Simulation summary

r²SCAN predicts that a S substitutional on Cl (S$_\text{Cl}$) in a sheet of MnSn$_2$O$_2$Cl$_2$ (1 of 10 replaced) (remark: not the ground state) has a lattice constant a of 3.594 Å, a lattice constant b of 11.95 Å, a height between the outermost atoms of 3.780 Å, a mean distance from the doped site to its 2 nearest neighbours of 2.397 Å and a change in area per atom of -1.444 %.
PET-MAD-S 1.6 (machine-learned potential) gives a neutral Sc self-interstitial (Sc$_\text{i}$) in Sc$_7$P$_3$ in P6$_3$mc (supercell size: 40 atoms, chemical potential limit: Sc-rich) a formation energy of 3.86 eV.